DFT results

Q: What does MACE-MPA-0 (machine-learned potential) give for In1 Nb3 Ru4 (space group R3̄m)?
A: The shear modulus (Hill average) is 51.84 GPa, the Young's modulus (Hill average) is 142.9 GPa, the elastic constant C11 is 299.9 GPa, the elastic constant C12 is 161.7 GPa, the elastic constant C13 is 140.8 GPa and the elastic constant C33 is 285.1 GPa.

Q: What does v2-sregTM give for Fe1 Pd4 Ta1 (space group Cmmm)?
A: The magnetic moment is 0.00 μB per atom.

Q: What does HISS+SOC give for Cd2 O5 U1 (space group C2/c) (+3% biaxial strain in the (001) plane) (remark: doubtful)?
A: The electron effective mass is 7.63 electron masses.

Q: What does hybrid DFT (HSE06) give for Fe1 Rh6 Ta1 (space group P4/mmm)?
A: The calculated band gap is 0.00 eV.

Task: estimate the hybrid DFT (HSE06) result for Co1 Ge1 Mn1 Pt1 (space group F4̄3m) (remark: doubtful: the cell is unstable against strain in DFT).
Answer: shear modulus (Hill average) 62.12 GPa, Young's modulus (Hill average) 164.4 GPa, elastic constant C11 204.9 GPa, elastic constant C12 130.1 GPa, elastic constant C44 87.25 GPa and Poisson's ratio (Hill average) 0.323

Task: estimate the vdW-DF-cx result for Ca3 O7 V2 (space group I4/mmm).
Answer: calculated band gap 0.00 eV

Q: What does DFT-PBEsol give for Bi7 F11 O5 (space group C2)?
A: The formation energy is -2.10 eV per atom.

Q: What does hybrid DFT (HSE06) give for Mg1 S1 Se1 Zn1 (space group P6₃mc)?
A: The calculated band gap is 3.11 eV.

Q: What does hybrid DFT (HSE06) give for Al1 As1 In1 Sb1 (space group Pmmn)?
A: The density of states within about 0.2 eV of the Fermi level is 0.303 states/eV per atom.

Q: What does WC give for Al1 Ir1 Mg1 Zr1 (space group F4̄3m)?
A: The bulk modulus is 149 GPa.

Q: What does DFT (r2SCAN) give for Ga1 In1 Mg1 O6 Zn2 (space group Pm)?
A: The volume is 11.9 Å³ per atom.

Task: estimate the r²SCAN+D3(BJ) result for Ge1 Se1 Te3 Zr1 (space group Cmc2₁).
Answer: volume 29.0 Å³ per atom

Task: estimate the DFT (r2SCAN) result for Al1 Ga4 N8 Sc1 Y2 (space group Amm2).
Answer: volume 13.1 Å³ per atom

Task: estimate the rev-vdW-DF2 result for Mo8 Nb1 W2 (space group C2/m).
Answer: density of states within about 0.4 eV of the Fermi level 0.582 states/eV per atom

Q: What does DFT (r2SCAN) give for Ag1 Ni3 Sb1 Sn2 (space group Cm)?
A: The lattice constant a is 12.11 Å, the lattice constant b is 4.130 Å, the lattice constant c is 5.041 Å, the density is 8.833 g/cm³, the mean distance to the nearest neighbour is 2.539 Å and the β of the conventional cell is 106.4 °.

Task: estimate the DFT (r2SCAN) result for Bi1 Fe2 Pd9 (space group I4/mmm) (I4/mmm order with 56% unlike pairs).
Answer: density 11.53 g/cm³, mean distance to the nearest neighbour 2.719 Å, lattice constant a 5.591 Å and lattice constant c 23.55 Å